DFT results

α-quartz SiO2(0001) (9.7 geminal Si–OH per nm²) modified with HCl at 4.2 nm⁻², recoil ejection of Cl from the surface, kick along the outward normal to the Cl atom, which has no covalent bonds to the surface and lies 1.03 Å below the highest atom, 1.44 nm² cell at 0 K, one trajectory after a recoil of 2.07 eV, the departing fragment being the kicked atoms with any ligands that hung on them, less any that have broken away; r2SCAN molecular dynamics (remark: may be off, as the trajectory didn't conserve energy well); departing fragment's kinetic energy normal to the surface at 16.3 fs: 1.79 eV; departing fragment's kinetic energy normal to the surface at 32.8 fs: 1.44 eV; departing fragment's kinetic energy normal to the surface at 52.3 fs: 1.14 eV; departing fragment's kinetic energy normal to the surface at 73.3 fs: 0.81 eV; departing fragment's kinetic energy normal to the surface at 98.8 fs: 0.67 eV; departing fragment's kinetic energy normal to the surface at 125.8 fs: 0.56 eV
ruthenium oxide (space group P42/mnm), one B atom captured by the O monovacancy, B next to 4 O; RPBE on rescaled r2SCAN geometries (remark: not checked against measurements; run without spin, though r2SCAN would give the crystal moments); interstitial B–vacancy binding energy without zero-point correction (positive = attractive): 0.12 eV; B–vacancy binding energy (relative to interstitial B, positive for attraction, with r2SCAN ZPE correction): 0.12 eV
wet chemical oxidation of the Si-Si bond of SiH(SiH3)2-SiH3 (Si cluster model) with aqueous H2O2, no further explicit waters, etchant at 1 mol/L, one-step oxidation; ωB97M-V/SMD//B3LYP-D4 (remark: this method missed its lab check); Gibbs energy change ΔG for forming the prereaction complex from the separated reactants at 25 °C: 24.3 kJ mol⁻¹; Gibbs energy barrier ΔG‡ from separated reactants, Si-Si and O-O rupture with 2 Si-O bonds formed, 25 °C: 159.4 kJ mol⁻¹; free energy of the product complex with respect to the isolated reactants at 25 °C: -463.9 kJ mol⁻¹
a free-standing (011) film of 8 cation layers cut from polar orthorhombic (Pca21) Hf0.5Zr0.5O2, polar axis c, Hf and Zr in alternate planes, with 3 HCl taken up on each face per 37 Å² cell; r2SCAN+rVV10 (remark: not checked against measurements; includes the effect of the field from its faces' net charge; the bare film is only metastable; it may have no barrier to the lower form; only metastable); average adsorption energy E_ads per HCl molecule, referenced to the clean slab (negative if favourable): -1.629 eV
non-crystalline Ga-Zn oxide of metal composition Ga:Zn = 1:5, O atom (bonded to 4 Zn at 1.93 to 2.08 Å), defect-free, quenched sample 6; r2SCAN (remark: such values missed their lab check; a learned potential made the glass); nuclear quadrupole coupling constant C_Q of ¹⁷O: -1.98 MHz; EFG asymmetry parameter η: 0.35
fully H-terminated diamond(111), one H per top-layer C, Hf atom (in Cl3Hf; bonded to 3 Cl, and to C of the surface) of the adsorbed product of the step C-H* + HfCl4 → C-HfCl3* + HCl, coverage 1.14 per nm²; r2SCAN+rVV10 (remark: the product may have lower forms); d(Hf–Cl): 2.32 angstrom; adsorbate–surface Hf–C bond length: 2.31 angstrom; height above the topmost non-hydrogen atom of the adsorbate-free surface: 2.4 angstrom
reactant adduct in the vapor-phase protolysis step Ti(CH3O)2F2 + CH3OH → Ti(CH3O)3F + HF, singlet; r2SCAN-D4//ωB97X-D3(BJ) (remark: not checked against measurements); ΔH_298 with respect to the isolated reactants: -49.1 kJ mol⁻¹
magnesia (space group Fm-3m), O primary knock-on atom (PKA), bonded to 6 Mg, 184-atom cell at 0 K, kicked along [0.63 1 -0.58], 40° from pointing at a bonded neighbour, on a line that passes 0.9 Å from the Mg atom 3.5 Å ahead; r2SCAN molecular dynamics; peak displacement of the struck atom (88.7 eV recoil): 7.28 angstrom
amorphous InGaZnO4 surface with 6.9 OH groups per nm², band of the Mo-Cl stretch of Cl bonded to Mo (mixed with the In-O stretch of OH bonded to Ga and In; one mode per cell) at the reacting site before the step O-MoO2Cl* + H2O → O-MoO2(OH)* + HCl (earlier: MoO2Cl2 binds at O-H and loses Cl as HCl), 1.2 nm² cell; rev-vdW-DF2 (remark: one small patch, and a learned potential made the glass); average length of the stretching bonds: 2.332 angstrom
non-crystalline In-Zn oxide of metal composition In:Zn = 1:1, Zn atom (bonded to 4 O; 3.64 Å from the defect) at interstitial H (charge -1; as H on metal; nearest metals In at 1.8 Å, In at 2.7 Å, Zn at 2.9 Å, In at 2.9 Å and Zn at 3.5 Å); LAK on r2SCAN geometries (remark: such values missed their lab check; a learned potential made the glass; the structure isn't a minimum in HSE06; usually not the lowest form at this charge; the sign means little, as η is near 1); electric quadrupole interaction constant C_Q(⁶⁷Zn): 7.7 MHz
bare, unpassivated (10-10) GaN, surface Ga atom (bonded to 3 N, and to O of the adsorbate; 0.1 Å below the adsorbate-free surface's top heavy atom) beside intact adsorbed H2O2, coverage 1.01 per nm²; r2SCAN ΔSCF on r2SCAN+rVV10 geometries (remark: its lab check passed, but had no case like this; its calibration, in a metal, may not carry over; at best metastable, as a reacted form is lower); EB(Ga 2p3/2) (adsorbate-free surface E_vac = 0, calibrated to one experimental line): 1122.03 eV
wet-etch step in which aqueous OH⁻ with N(CH3)4⁺ cleaves the Ge-Ge bond of Ge(GeH3)2(OH)-GeH3 (cluster model of Ge), 3 further explicit waters, etchant at 1 mol/L, its parts already together, direct path with no adduct; ωB97M-V/SMD//B3LYP-D4 (remark: this method missed its lab check; no saddle was found, so a constrained structure stands in for it); free energy of activation for step 1 (Ge-Ge bond rupture with Ge-O bond formation) relative to the separate reactants at 25 °C: 65.8 kJ mol⁻¹